DFT results

cubic C₄H₁₂Br₄FeAs (space group F4̄3m) / HSE06+D3 / a: 11.17 Å / density ρ: 2.433 g/cm³ / nearest-neighbor distance averaged over all atoms: 1.411 Å / shortest center-to-vertex distance in the H coordination polyhedron: 1.089 Å / longest H–neighbour distance in the first coordination sphere: 1.089 Å